{"formula": "reaction Zr(CH3)Cp2* → Zr(CH3)(Cp)* + (Cp)* on Si-terminated ZrSi2(021) (axes c < a < b)", "xc": "optB88-vdW//rev-vdW-DF2", "remark": "this method puts whole depositions too far uphill", "energy of reaction with all species adsorbed separately [eV]": -0.18}
{"formula": "reaction N2H4* → NH2NH* + H* on Ru(0001) precovered with 0.6 cymene per nm²", "case": "1.59 nm² cell, cymene: p-cymene", "xc": "RPBE//rev-vdW-DF2", "remark": "not checked against measurements", "energy of reaction with all species adsorbed separately [eV]": -0.65}
{"formula": "AlF3(ads) → AlF2(ads) + F(ads) on the Mo(111) surface", "xc": "RPBE//rev-vdW-DF2", "remark": "this method puts whole depositions too far uphill", "energy of reaction with all species adsorbed separately [eV]": 0.44}
{"formula": "amorphous HfO2 surface with an OH density of 6.7 nm⁻²", "case": "reaction O-H* + HfCp2Me2 → O-Hf(C5H5)2Me* + CH4 (HfCp2Me2 = bis(cyclopentadienyl)dimethylhafnium) at a full inhibitor layer of acetic acid (bound by AcOH + OH* → C2H3O2* + H2O; 6.7 per nm²), less one molecule per cell,, surface cell area 1.19 nm²", "xc": "r2SCAN+rVV10", "remark": "not checked against measurements; a surface atom is drawn up, over an unknown barrier; one patch of a glass that a learned potential made", "reaction energy from the separated reactants to the adsorbed products [eV]": -1.62, "energy of the separated products relative to the separated reactants [eV]": -1.38}
{"formula": "(0001) surface of cobalt with all fcc hollow sites occupied by hydrogen atoms", "case": "reaction SiMe3(NMe2) → C5H14NSi* + H* (by C-H scission; SiMe3(NMe2) = (dimethylamino)trimethylsilane), surface cell area 0.84 nm²", "xc": "optB88-vdW//r2SCAN+rVV10", "remark": "not checked against measurements; its electronic state is in doubt", "ΔE_r for forming the adsorbed products from the non-interacting reactants, with the surface annealed [eV]": 0.89}
{"formula": "reaction Co(iPr-amd)* + H* → Co* + HiPr-amd* on Al/Co-terminated CoAl(110)", "case": "HiPr-amd: N,N'-diisopropylacetamidine, iPr-amd: N,N'-diisopropylacetamidinate", "xc": "RPBE//rev-vdW-DF2", "remark": "this method puts whole depositions too far uphill; the program warned about an electronic state; may include the slab's own magnetism", "energy of reaction with all species adsorbed separately [eV]": 0.80}
{"formula": "amorphous phase of Si4O5N2", "case": "reaction Si-O + NH3 → Si-NH2 + H-O of one molecule with one Si-O bond, mean from a sample of 3 typical bonds", "xc": "PBE0-D3(BJ) on r2SCAN+rVV10 geometries", "remark": "the same calculation in r2SCAN+rVV10 missed its lab check on reaction energies; a learned potential made the glass; at some sites the attacked bond doesn't fully break", "ΔE_rxn (vs. free molecule + empty glass, negative = favourable) [eV]": 1.49}
{"formula": "CH2C(O)CHC(CH2)O* → CH2C(CH)O* + CH2CO* on Ni(111)", "xc": "rev-vdW-DF2", "remark": "not checked against measurements", "energy of reaction with all species adsorbed separately [eV]": 0.86}